{"formula": "Sc2TiAl3", "sg": "Imma", "xc": "DFT (r2SCAN)", "mean spins with what they induce (Ti) [μB]": 1.15}